MeNHNH2 adsorbed on α-cristobalite SiO2(101) with 4.9 single silanols per nm², adsorbed without dissociation, 0.61/nm² by ωB97M-V//r²SCAN+rVV10 (remark: the same calculation in r2SCAN+rVV10 missed its lab check) => adsorption energy (negative if bound) -0.91 eV
single Al-for-Si substitution 2.1 Å under the terminating Sc plane of ScSi(010), axes c < a < b by r²SCAN+rVV10 on rescaled rev-vdW-DF2 geometries (remark: the same calculation in rev-vdW-DF2 missed its lab check on pure metals; run without spin, though it may be magnetic) => substitution energy E_sub (Al on the Si site, elemental solid reference states) 0.80 eV
Mo(110)-supported Ti5 cluster, no reaction with the surface by r²SCAN+rVV10 (remark: this method missed its lab check) => energy of the heaped or upright form less the flat-lying form 1.76 eV
O interstitial in amorphous In-Ga-Zn-O (In:Ga:Zn = 3:1:1), at a site where it rests at charge 0 as a peroxide ion, with O bonded to Ga at 1.89 Å, In at 2.23 Å, and O bonded to Zn at 2.03 Å, In at 2.24 Å, Fermi level at the conduction band minimum, against ½O2 by HSE06 (relaxed in HSE06) (remark: a learned potential made the glass; not checked against measurements, and a related check on crystals missed; one site in one model) => E_form, charge state 0 0.55 eV, E_form, charge state -1 0.68 eV, E_form, charge state -2 -0.46 eV
dissociative ionization of gas-phase CF3CF2CHF2 by electron impact to give CHF2CFCF3⁺ + F + 2e⁻, parent molecule: 1,1,1,2,2,3,3-heptafluoropropane by PBE0-D3(BJ)//ωB97X-D3(BJ) => thermochemical threshold at 0 K 14.56 eV
Li/Y co-substituted wurtzite ZnO with cation-site fractions of 16.7% Li and 16.7% Y, zero external stress, random alloy modelled by one Zn32Li8Y8O48 SQS, no domain walls by DFT-HSE06 (remark: not checked against measurements) => C11 153 GPa, C12 96 GPa, C13 79 GPa, C33 145 GPa, C44 41 GPa
gas-phase bond cleavage in MoO2FCl⁻ yielding MoO2F + Cl⁻ by ωB97M-V//ωB97X-D3(BJ) (remark: not checked against measurements) => ΔE of dissociation at 0 K 3.07 eV
gas-phase reaction Ba(OEt)2 → Ba(OH)(OEt) + C2H4 by CCSD(T)//PBE0-D3(BJ) (remark: not checked against measurements) => ΔH(298 K) of reaction 52.0 kJ/mol
undercoordinated Si atom with three O neighbours near the interface in model 3 of SiO2 on Si(001), 3.6 Å into the amorphous SiO2 from interface 2, total charge 0, reaction: Si• + HF → Si-F + H by HISS + transition-state theory with a kT/h prefactor (remark: one path at one site in one model; the released atom ends up bonded, not free; more than one step, with one saddle converged; not checked against measurements) => log10 of the ZPE-corrected forward rate constant in s⁻¹ at 125 °C -0.1, log10 of the ZPE-corrected forward rate constant in s⁻¹ at 400 °C 5.5
wurtzite Al0.67Sc0.33N doped with 4.17% Gd on the cation sites, 0 GPa, Al30Sc16Gd2N48 quasirandom supercell, single configuration by r²SCAN+rVV10 => cell volume per cation 23.57 Å3, axial ratio 1.520, average internal parameter u 0.3975
polar orthorhombic (Pca21) ZrO2 with Sc on 3.12% of the cation sites and Nb on 3.12% of the cation sites, stress-free, one quasi-random Zr30ScNbO64 cell, single domain, axis 1 the long one and 3 along the polarization as counted from fluorite by DFT (LDA) (remark: not checked against measurements) => C44 86 GPa, C55 93 GPa, C66 130 GPa
gas-phase abstraction Ir(EtCp)(chd) + H → Ir(cyclo[C(CHCH3)CHCHCHCH])(chd) + H2, chd: 1,3-cyclohexadiene by PW6B95-D3(BJ)//ωB97X-D3(BJ) (remark: the same calculation in ωB97M-V missed its lab check on transition metals' reaction enthalpies) => molar reaction enthalpy Δ_rH at T = 298 K -63.7 kJ/mol
interstitial O atom in the vicinity of the a-HfO2/a-InGaZn4O7 interface, 3.1 Å into the amorphous InGaZn4O7 from interface 1, bonded to 1 Ga + 1 In + 2 Zn at charge 0, bonded to 1 Ga + 1 In + 2 Zn at charge -2 by DFT-HSE06 (remark: one site in one model; a metastable level; the glass itself may hold the carrier; includes a wider rearrangement of the stack; this method missed its lab check) => thermodynamic transition level ε(0/-1) relative to the valence band maximum of amorphous InGaZn4O7 2.20 eV, CTL (0/-1) depth below the a-InGaZn4O7 CBM 0.27 eV, thermodynamic transition level ε(0/-1) relative to the valence band maximum of amorphous HfO2 1.90 eV, CTL (0/-1) depth below the a-HfO2 CBM 3.65 eV, thermodynamic transition level ε(-1/-2) relative to the valence band maximum of amorphous InGaZn4O7 1.64 eV, CTL (-1/-2) depth below the a-InGaZn4O7 CBM 0.83 eV
amorphous multicomponent oxide with In, Ga and Zn cations in a mole ratio of 3:1:2, O atom (bonded to 2 In and 1 Ga; 2.72 Å from the defect) at an O vacancy holding two H (charge 0; as two H on metals; the missing O was bonded to 2 In and 1 Ga; nearest metals Ga at 1.8 Å, In at 2.1 Å, In at 2.4 Å, Ga at 3.4 Å and Zn at 3.5 Å) by HSE06 on r²SCAN geometries (remark: such values missed their lab check; a learned potential made the glass) => ¹⁷O C_Q 3.06 MHz
amorphous phase of InGaZnO4 (270 K/ps quench), O atom (bonded to 1 In and 3 Zn at 2.01 to 2.19 Å), undefected host, quenched structure no. 5 by r²SCAN with semicore states (remark: such values missed their lab check; a learned potential made the glass) => ¹⁷O C_Q -2.15 MHz
gas-phase dissociation AlCl3(PMe3)⁻ (in loosely held pieces) → AlCl2(PMe3) + Cl⁻ by ωB97M-V//ωB97X-D3(BJ) (remark: not checked against measurements; the ion is at best metastable; a dipole-bound anion wouldn't show in this basis) => ΔE of dissociation at 0 K 1.80 eV